First-principles data

4H-SiC (P63mc), Be on Si's site, 4H polytype, charge 0, spin 1, on the hexagonal site of Si, about Cs symmetry, nucleus: Be with 3 C at 1.77 to 2.06 Å, part of the defect, 2.06 Å from the atom with the most spin | DFT-HSE06 | A_iso(⁹Be): 4.89 MHz | axial component b of the beryllium-9 hyperfine tensor (A∥ = A_iso + 2b): 0.87 MHz | ⁹Be quadrupole coupling constant: -1.39 MHz | nuclear quadrupole coupling asymmetry η: 0.43 | net spin within the atom's Voronoi cell: 0.129 electrons | l = 0 projected spin population in the atom's PAW sphere: -0.006 electrons